alpha-quartz SiO2 (space group P3221), pair made of C substituting for O and Mg substituting for Si, charge -1, spin 1/2, about C1 symmetry, nucleus: O with 2 Si at 1.60 to 1.65 Å, 2.83 Å from the atom with the most spin
functional: r2SCAN on HSE06 geometries
remark: in a test radical the isotropic part was over 25% off the all-electron value
isotropic ¹⁷O hyperfine coupling a: -6.00 MHz
axial ¹⁷O hyperfine coupling b (A∥ = a + 2b): -1.55 MHz